| Compound | Symmetry | Case | Method | Result |
|---|---|---|---|---|
| monoclinic BaNb₂O₆ | C2/m | - | SOGGA | lowest zone-center optical phonon frequency (negative if imaginary) 84.33 cm-1 |
| CsIrSe2 | R-3m | on the lattice of CsIrS2 | r2SCAN | lowest zone-center optical phonon frequency (negative if imaginary) 75.60 cm-1; mean electronic dielectric constant ε_∞ 9.556; orientationally averaged refractive index in the long-wavelength limit 3.091 |
| trigonal ordered Sn₀.₁₂₅Ge₀.₁₂₅Si₀.₇₅ | P3m1 | - | r2SCAN | lowest zone-center optical phonon frequency (negative if imaginary) 57.40 cm-1 |
| orthorhombic HfTaCoNi | Amm2 | - | SevenNet-0 (machine-learned potential) | lowest zone-center optical phonon frequency (negative if imaginary) 87.08 cm-1 |
| tetragonal WRu₄Al₃ | I4/mmm | -2.25% [100] uniaxial strain | r2SCAN | lowest zone-center optical phonon frequency (negative if imaginary) 139.8 cm-1 |
| Cd4SnSiO8 | I-4 | on the lattice of Zn4SnSiO8 | r2SCAN | lowest zone-center optical phonon frequency (negative if imaginary) 17.06 cm-1 |
| LiBSe2 | I-42d | at 1.5 GPa | r2SCAN | lowest zone-center optical phonon frequency (negative if imaginary) 95.17 cm-1; mean electronic dielectric constant ε_∞ 5.818; orientationally averaged refractive index in the long-wavelength limit 2.412; birefringence (n_e − n_o) 0.013 |
| AgNCO | P21/m | - | rVV10 | lowest zone-center optical phonon frequency (negative if imaginary) 37.90 cm-1 |